Computed values

Crystal & Case & Functional & Remark & log10 of the fractional coverage of physisorbed or chemisorbed intact molecules in equilibrium with the gas at 250 °C, not counting reactions \\
\hline
methylated amorphous SiO2 (a model of SiOCH), with 2.8 Si-CH3 and 1.4 OH per nm² & bis(ethylcyclopentadienyl)ruthenium adsorbed on a full inhibitor layer of hexamethyldisilazane (bound by SiMe3(NHSiMe3) + H* → SiC3H9* + SiC3H11N; 0.7 per nm²), 1.45 nm² cell, gas at 10 Pa & transition-state theory on ωB97M-V//r2SCAN+rVV10 & not checked against measurements; one patch of a glass that a learned potential made; the slab may have a lower form; with estimated vibrations & -7.2 \\
clean W(110) surface & tetrakis(dimethylamido)zirconium adsorbed on a full inhibitor layer of acetylacetone (enol) (bound by Hacac → C5H7O2* + ½ H2; 2.7 per nm²), A = 1.48 nm², P = 10 Pa & transition-state theory on rev-vdW-DF2//r2SCAN+rVV10 & not checked against measurements; with estimated vibrations & -9.7 \\